Compound & Space group & Case & Functional & Remark & Lattice strain perpendicular to the (0001) planes [%] \\
\hline
ordered In$_{0.25}$Ga$_{0.75}$Te$_{0.25}$Se$_{0.75}$ & P3m1, #156 & +2% biaxial strain parallel to (0001) & PBE+D3(BJ) & - & -1.669 \\
NiCo5Pd2 & P3m1 & -3% biaxial strain in the (0001) plane & DFT (LDA) & - & 2.212 \\
AlB2-type hafnium diboride & P6/mmm, #191 & +1.6% biaxial strain parallel to (0001) & DFT-PBEsol & - & -0.901 \\
Sc$_{2}$Ge$_{2}$Se$_{2}$S$_{3}$ & P3m1, #156 & +1% biaxial strain parallel to (0001) & rVV10 & - & -0.707 \\
CoAgCu & P3m1, #156 & -1.5% biaxial strain parallel to (0001) & DFT-PBEsol & doubtful & 1.135 \\
Pt$_{3}$NiAl$_{4}$ & R3, #146 & +2.4% biaxial strain parallel to (0001) & DFT-PBEsol & - & -2.064 \\
SnHf$_{3}$O$_{8}$ & P3m1, #156 & +0.8% biaxial strain parallel to (0001) & DFT (LDA) & - & -1.118 \\
ordered In$_{0.5}$Ga$_{0.5}$As & P3m1, #156 & +0.8% biaxial strain parallel to (0001) & DFT-r2SCAN & - & -0.342 \\
ordered In$_{0.5}$Ga$_{0.5}$S$_{0.5}$Se$_{0.5}$ & P3m1, #156 & -3% biaxial strain parallel to (0001) & PBE+D3(BJ) & - & 2.003 \\
Sc3InN4 & R-3m & -2% biaxial strain in the (0001) plane & DFT-PBEsol & - & 1.035 \\
trigonal BaSi2 & P-3m1 & -4.5% biaxial strain in the (0001) plane & DFT-PBE & - & 3.508 \\
lanthanum yttriate & P$\bar{3}$m1, #164 & +3% biaxial strain parallel to (0001) & DFT-PBEsol & - & -3.704 \\
K$_{3}$B$_{2}$Nb$_{3}$O$_{12}$ & P31m, #157 & +2.4% biaxial strain parallel to (0001) & DFT-PBEsol & - & -1.651 \\
TiSnS$_{4}$ & P$\bar{3}$m1, #164 & -0.8% biaxial strain parallel to (0001) & PBE+D3(BJ) & - & 0.497 \\
Mo2ReS6 & P3m1 & +3% biaxial strain in the (0001) plane & PBE+D3(BJ) & - & -2.116 \\
LaNdO$_{3}$ & P3m1, #156 & -0.5% biaxial strain parallel to (0001) & DFT-PBE & - & 0.564 \\
ordered InSe$_{0.5}$S$_{0.5}$ & P$\bar{3}$m1, #164 & -0.5% biaxial strain parallel to (0001) & PBE+D3(BJ) & - & 0.345 \\
ordered NaTa$_{0.5}$Nb$_{0.5}$O$_{3}$ & R3, #146 & +1% biaxial strain parallel to (0001) & DFT-PBE & - & -0.550 \\
ZnIn$_{5}$ & R32, #155 & -0.5% biaxial strain parallel to (0001) & DFT-r2SCAN & - & 0.485 \\
Zr$_{2}$NbO$_{6}$ & P$\bar{3}$m1, #164 & +2% biaxial strain parallel to (0001) & DFT-PBE & - & -2.558 \\
ordered Mg$_{0.25}$Zn$_{0.75}$O & P3m1, #156 & -1% biaxial strain parallel to (0001) & DFT-PBE & - & 0.950 \\
InGa$_{3}$N$_{3}$Sb & P3m1, #156 & -2% biaxial strain parallel to (0001) & rev-vdW-DF2 & - & 0.780 \\
MnZnO$_{2}$ & P3m1, #156 & +1.5% biaxial strain parallel to (0001) & DFT-PBEsol & - & -1.841 \\
ordered Sr$_{0.5}$Ca$_{0.5}$Cd$_{2}$Sb$_{2}$ & P$\bar{3}$m1, #164 & +0.5% biaxial strain parallel to (0001) & DFT-PBEsol & - & -0.387 \\